First-principles data

Task: estimate the HSE06 ΔSCF on r2SCAN+rVV10 geometries result for a C atom (in C2H6ClO3Si; bonded to 3 H and O) of the adsorbed product of the step O-SiMe2Cl* + O3 → O-SiMeCl(OOOMe)* (earlier: SiMe2Cl2 binds at O-H and loses Cl as HCl) on α-cristobalite SiO$_2$ (101) with silanol number α$_{OH}$ = 4.9 nm⁻² (single silanols) (adsorbed at a surface density of 0.61 × 10¹⁴ per cm²) (remark: not checked against measurements; the product may have lower forms).
Answer: core-level C 1s binding-energy shift (relative to C bonded to 3 H and Si in gaseous SiMe2Cl2) 1.79 eV